Simulation summary

| Compound | Symmetry | Functional | Number of electrons in occupied 3d states per Cu atom | Cu 3d-band center vs. E_F (occupied states) [eV] | Number of electrons in occupied 3d states per Ni atom | Ni 3d-band center vs. E_F (occupied states) [eV] | Number of electrons in occupied 3d states per Fe atom | Fe 3d-band center vs. E_F (occupied states) [eV] |
|---|---|---|---|---|---|---|---|---|
| CuNiFeTe₃ (copper nickel iron telluride) | P2₁/m, No. 11 | r²SCAN+rVV10 | 9.7 | -2.98 | 8.9 | -2.20 | 6.5 | -3.52 |